Relaxed structures from a DFT study of ZrN (Fm-3m); in hydrostatic tension

They can include metastable forms, forms that only their symmetry keeps from distorting, and reference structures, such as a clean host or a free molecule. Many lattices were held, and may come from another functional.

The crystal (ZrN), relaxed in r2SCAN with its hydrostatic tensile strain held at 0.8%:
{"group": "Fm-3m", "cell": {"a": 4.623}, "sites": [["N", "4b", 0, 0, 0.5], ["Zr", "4a", 0, 0, 0]]}

The crystal (ZrN), relaxed in r2SCAN with its hydrostatic tensile strain held at 2%:
{"group": "Fm-3m", "cell": {"a": 4.678}, "sites": [["N", "4b", 0, 0, 0.5], ["Zr", "4a", 0, 0, 0]]}

The crystal (ZrN), relaxed in r2SCAN with its hydrostatic tensile strain held at 4%:
{"group": "Fm-3m", "cell": {"a": 4.769}, "sites": [["N", "4b", 0, 0, 0.5], ["Zr", "4a", 0, 0, 0]]}

The crystal (ZrN), relaxed in r2SCAN with its hydrostatic tensile strain held at 6%:
{"group": "Fm-3m", "cell": {"a": 4.861}, "sites": [["N", "4b", 0, 0, 0.5], ["Zr", "4a", 0, 0, 0]]}

The crystal (ZrN), relaxed in r2SCAN with its hydrostatic tensile strain held at 8%:
{"group": "Fm-3m", "cell": {"a": 4.953}, "sites": [["N", "4b", 0, 0, 0.5], ["Zr", "4a", 0, 0, 0]]}

The crystal (ZrN), relaxed in r2SCAN with its hydrostatic tensile strain held at 10%:
{"group": "Fm-3m", "cell": {"a": 5.045}, "sites": [["N", "4b", 0, 0, 0.5], ["Zr", "4a", 0, 0, 0]]}

The crystal (ZrN), relaxed in r2SCAN with its hydrostatic tensile strain held at 12%:
{"group": "Fm-3m", "cell": {"a": 5.136}, "sites": [["N", "4b", 0, 0, 0.5], ["Zr", "4a", 0, 0, 0]]}

The crystal (ZrN), relaxed in r2SCAN with its hydrostatic tensile strain held at 14%:
{"group": "Fm-3m", "cell": {"a": 5.228}, "sites": [["N", "4b", 0, 0, 0.5], ["Zr", "4a", 0, 0, 0]]}

The crystal (ZrN), relaxed in r2SCAN with its hydrostatic tensile strain held at 16%:
{"group": "Fm-3m", "cell": {"a": 5.32}, "sites": [["N", "4b", 0, 0, 0.5], ["Zr", "4a", 0, 0, 0]]}

The crystal (ZrN), relaxed in r2SCAN with its hydrostatic tensile strain held at 18%:
{"group": "Fm-3m", "cell": {"a": 5.412}, "sites": [["N", "4b", 0, 0, 0.5], ["Zr", "4a", 0, 0, 0]]}

The crystal (ZrN), relaxed in r2SCAN with its hydrostatic tensile strain held at 20%:
{"group": "Fm-3m", "cell": {"a": 5.503}, "sites": [["N", "4b", 0, 0, 0.5], ["Zr", "4a", 0, 0, 0]]}

The crystal (ZrN), relaxed in PBEsol with its hydrostatic tensile strain held at 0.8%:
{"group": "Fm-3m", "cell": {"a": 4.59}, "sites": [["N", "4b", 0, 0, 0.5], ["Zr", "4a", 0, 0, 0]]}

The crystal (ZrN), relaxed in PBEsol with its hydrostatic tensile strain held at 2%:
{"group": "Fm-3m", "cell": {"a": 4.644}, "sites": [["N", "4b", 0, 0, 0.5], ["Zr", "4a", 0, 0, 0]]}

The crystal (ZrN), relaxed in PBEsol with its hydrostatic tensile strain held at 4%:
{"group": "Fm-3m", "cell": {"a": 4.735}, "sites": [["N", "4b", 0, 0, 0.5], ["Zr", "4a", 0, 0, 0]]}

The crystal (ZrN), relaxed in PBEsol with its hydrostatic tensile strain held at 6%:
{"group": "Fm-3m", "cell": {"a": 4.827}, "sites": [["N", "4b", 0, 0, 0.5], ["Zr", "4a", 0, 0, 0]]}

The crystal (ZrN), relaxed in PBEsol with its hydrostatic tensile strain held at 8%:
{"group": "Fm-3m", "cell": {"a": 4.918}, "sites": [["N", "4b", 0, 0, 0.5], ["Zr", "4a", 0, 0, 0]]}

The crystal (ZrN), relaxed in PBEsol with its hydrostatic tensile strain held at 10%:
{"group": "Fm-3m", "cell": {"a": 5.009}, "sites": [["N", "4b", 0, 0, 0.5], ["Zr", "4a", 0, 0, 0]]}

The crystal (ZrN), relaxed in PBEsol with its hydrostatic tensile strain held at 12%:
{"group": "Fm-3m", "cell": {"a": 5.1}, "sites": [["N", "4b", 0, 0, 0.5], ["Zr", "4a", 0, 0, 0]]}

The crystal (ZrN), relaxed in PBEsol with its hydrostatic tensile strain held at 14%:
{"group": "Fm-3m", "cell": {"a": 5.191}, "sites": [["N", "4b", 0, 0, 0.5], ["Zr", "4a", 0, 0, 0]]}

The crystal (ZrN), relaxed in PBEsol with its hydrostatic tensile strain held at 16%:
{"group": "Fm-3m", "cell": {"a": 5.282}, "sites": [["N", "4b", 0, 0, 0.5], ["Zr", "4a", 0, 0, 0]]}

The crystal (ZrN), relaxed in PBEsol with its hydrostatic tensile strain held at 18%:
{"group": "Fm-3m", "cell": {"a": 5.373}, "sites": [["N", "4b", 0, 0, 0.5], ["Zr", "4a", 0, 0, 0]]}

The crystal (ZrN), relaxed in PBEsol with its hydrostatic tensile strain held at 20%:
{"group": "Fm-3m", "cell": {"a": 5.464}, "sites": [["N", "4b", 0, 0, 0.5], ["Zr", "4a", 0, 0, 0]]}

The crystal (ZrN), relaxed in RPBE with its hydrostatic tensile strain held at 0.8%:
{"group": "Fm-3m", "cell": {"a": 4.656}, "sites": [["N", "4b", 0, 0, 0.5], ["Zr", "4a", 0, 0, 0]]}

The crystal (ZrN), relaxed in RPBE with its hydrostatic tensile strain held at 2%:
{"group": "Fm-3m", "cell": {"a": 4.711}, "sites": [["N", "4b", 0, 0, 0.5], ["Zr", "4a", 0, 0, 0]]}

The crystal (ZrN), relaxed in RPBE with its hydrostatic tensile strain held at 4%:
{"group": "Fm-3m", "cell": {"a": 4.804}, "sites": [["N", "4b", 0, 0, 0.5], ["Zr", "4a", 0, 0, 0]]}

The crystal (ZrN), relaxed in RPBE with its hydrostatic tensile strain held at 6%:
{"group": "Fm-3m", "cell": {"a": 4.896}, "sites": [["N", "4b", 0, 0, 0.5], ["Zr", "4a", 0, 0, 0]]}

The crystal (ZrN), relaxed in RPBE with its hydrostatic tensile strain held at 8%:
{"group": "Fm-3m", "cell": {"a": 4.988}, "sites": [["N", "4b", 0, 0, 0.5], ["Zr", "4a", 0, 0, 0]]}

The crystal (ZrN), relaxed in RPBE with its hydrostatic tensile strain held at 10%:
{"group": "Fm-3m", "cell": {"a": 5.081}, "sites": [["N", "4b", 0, 0, 0.5], ["Zr", "4a", 0, 0, 0]]}

The crystal (ZrN), relaxed in RPBE with its hydrostatic tensile strain held at 12%:
{"group": "Fm-3m", "cell": {"a": 5.173}, "sites": [["N", "4b", 0, 0, 0.5], ["Zr", "4a", 0, 0, 0]]}

The crystal (ZrN), relaxed in RPBE with its hydrostatic tensile strain held at 14%:
{"group": "Fm-3m", "cell": {"a": 5.266}, "sites": [["N", "4b", 0, 0, 0.5], ["Zr", "4a", 0, 0, 0]]}

The crystal (ZrN), relaxed in RPBE with its hydrostatic tensile strain held at 16%:
{"group": "Fm-3m", "cell": {"a": 5.358}, "sites": [["N", "4b", 0, 0, 0.5], ["Zr", "4a", 0, 0, 0]]}

The crystal (ZrN), relaxed in RPBE with its hydrostatic tensile strain held at 18%:
{"group": "Fm-3m", "cell": {"a": 5.45}, "sites": [["N", "4b", 0, 0, 0.5], ["Zr", "4a", 0, 0, 0]]}

The crystal (ZrN), relaxed in RPBE with its hydrostatic tensile strain held at 20%:
{"group": "Fm-3m", "cell": {"a": 5.543}, "sites": [["N", "4b", 0, 0, 0.5], ["Zr", "4a", 0, 0, 0]]}
